Simulation summary

Ni5Zn3Ga2 [Cmmm], (511) surface
functional: DFT-r2SCAN
r2SCAN-calculated hydrogen adsorption energy ΔE_H: -0.62 eV
r2SCAN Ead(CH3): 0.66 eV
r²SCAN adsorption energy difference ΔE_H − ΔE_CH3: -1.28 eV

CoSe4Ti2 [No. 12], (20-1)-oriented surface
functional: DFT-r2SCAN
r2SCAN-calculated hydrogen adsorption energy ΔE_H: 0.78 eV
r2SCAN Ead(OH): -0.56 eV
r²SCAN adsorption energy difference ΔE_H − ΔE_OH: 1.34 eV